First-principles data

At the DFT-r2SCAN level, FeCoSi4 (space group R-3m) shows a DOS within ~0.2 eV of E$_F$ of 0.552 states/eV per atom.

At the DFT-PBE level, O$_4$TiV (space group Imm2) shows a DOS within ~0.2 eV of E$_F$ of 0.488 states/eV per atom, a spin polarization ratio near the Fermi energy of 94.78 %, a maximum atom-resolved spin moment of 0.783 μB and an energy relative to the P21/c phase of -3.95 meV/atom.